{"formula": "Li₄CaB₁₀O₁₆(OH)₄", "sg": "Pnc2", "xc": "r2SCAN meta-GGA", "hydrostatic pressure coefficient of the energy gap [meV/GPa]": 36.3, "computed V(dE_g/dV) [eV]": -2.37, "computed change in the smallest direct energy gap per unit volumetric strain [eV]": -2.37, "bulk modulus [GPa]": 65.4}
{"formula": "Na3VO4·3H2O", "sg": "R3", "xc": "r2SCAN meta-GGA", "hydrostatic pressure coefficient of the energy gap [meV/GPa]": 7.7, "computed V(dE_g/dV) [eV]": -0.36, "computed change in the smallest direct energy gap per unit volumetric strain [eV]": -0.39, "bulk modulus [GPa]": 46.8}
{"formula": "CaCrB3O7", "sg": "Cmme", "xc": "r²SCAN+U", "hydrostatic pressure coefficient of the energy gap [meV/GPa]": 19.9, "computed V(dE_g/dV) [eV]": -3.82, "computed change in the smallest direct energy gap per unit volumetric strain [eV]": -4.10, "d ln M/d ln V": 0.12, "bulk modulus [GPa]": 192}
{"formula": "tin molybdenum fluoride Sn₂MoF₈", "sg": "P-1", "xc": "r²SCAN+U+rVV10", "hydrostatic pressure coefficient of the energy gap [meV/GPa]": -98.0, "computed V(dE_g/dV) [eV]": 2.08, "computed change in the smallest direct energy gap per unit volumetric strain [eV]": 2.08, "d ln M/d ln V": 0.02, "bulk modulus [GPa]": 21.2}
{"formula": "MnTiO4", "sg": "P21/c", "xc": "r²SCAN+U", "hydrostatic pressure coefficient of the energy gap [meV/GPa]": 16.7, "computed V(dE_g/dV) [eV]": -3.90, "computed change in the smallest direct energy gap per unit volumetric strain [eV]": -3.90, "d ln M/d ln V": 0.57, "bulk modulus [GPa]": 233}
{"formula": "GeAsP", "sg": "C2", "xc": "r²SCAN+rVV10", "hydrostatic pressure coefficient of the energy gap [meV/GPa]": 0.6, "computed V(dE_g/dV) [eV]": -0.01, "computed change in the smallest direct energy gap per unit volumetric strain [eV]": 0.90, "bulk modulus [GPa]": 22.2}
{"formula": "silver cobalt fluoride AgCoF₄", "sg": "Cmmm", "xc": "r²SCAN+U", "hydrostatic pressure coefficient of the energy gap [meV/GPa]": -77.7, "computed V(dE_g/dV) [eV]": 5.36, "computed change in the smallest direct energy gap per unit volumetric strain [eV]": 5.30, "d ln M/d ln V": 0.08, "bulk modulus [GPa]": 69.0}
{"formula": "potassium sulfide KS₃", "sg": "P2₁/c", "xc": "r²SCAN+rVV10", "hydrostatic pressure coefficient of the energy gap [meV/GPa]": -79.8, "computed V(dE_g/dV) [eV]": 1.13, "computed change in the smallest direct energy gap per unit volumetric strain [eV]": 0.95, "bulk modulus [GPa]": 14.1}